{"compound": "tetragonal Zr₄CrFe₃", "space_group": "#123", "method": "PET-OMat-S (machine-learned potential)", "remark": "without LO-TO splitting", "highest zone-center phonon [cm⁻¹]": 256}
{"compound": "trigonal Zr₂PdCu₃Al₂", "space_group": "#156", "method": "r²SCAN+rVV10", "formation energy [eV per atom]": -0.5}
{"compound": "Ag2CuAu9", "space_group": "C2/m", "method": "PET-OMat-S (machine-learned potential)", "bulk modulus [GPa]": 124}
{"compound": "tetragonal CaIr₂In₇", "space_group": "#139", "method": "optB88-vdW", "density of states within about 0.2 eV of the Fermi level [states/eV per atom]": 0.555}
{"compound": "CoNb", "space_group": "Pm-3m", "method": "MS1", "density of states within about 0.2 eV of the Fermi level [states/eV per atom]": 0.426, "mean Fermi velocity [10⁵ m/s]": 5.309, "spin polarisation near the Fermi level [%]": 18.36, "largest spin moment on one atom [μB]": 1.638}
{"compound": "monoclinic Ti₃Ni₃PtSb₄", "space_group": "#8", "method": "BEEF-vdW", "calculated smallest direct gap [eV]": 0.870}
{"compound": "trigonal NbMo₃Se₆Te₂", "space_group": "#156", "method": "HSE06+D3(BJ)", "calculated band gap [eV]": 0.0}
{"compound": "Cs2HAuI6", "space_group": "I4/mmm", "method": "MS-PBEl", "calculated band gap [eV]": 1.3}
{"compound": "tetragonal Au₂CdZn", "space_group": "#139", "method": "HSE", "density of states within about 0.2 eV of the Fermi level [states/eV per atom]": 0.209, "mean Fermi velocity [10⁵ m/s]": 16.91}
{"compound": "trigonal Sc₂AuIn₃", "space_group": "#156", "method": "PET-MAD-S 1.6 (machine-learned potential)", "elastic constant C44 [GPa]": 42.02, "Poisson's ratio (Hill average)": 0.276, "longitudinal speed of sound in a polycrystal [km/s]": 3.886, "transverse speed of sound in a polycrystal [km/s]": 2.163, "elastic Debye temperature [K]": 255.2}
{"compound": "orthorhombic Ga₅N₂P₂As", "space_group": "#22", "method": "HSE", "remark": "doubtful: it includes the strain energy of another functional's geometry", "energy relative to the Imm2 order [meV/atom]": -3.574}
{"compound": "orthorhombic BaCaAl₄Se₄Te₄", "space_group": "#21", "method": "r²SCAN", "electron effective mass [electron masses]": 0.45}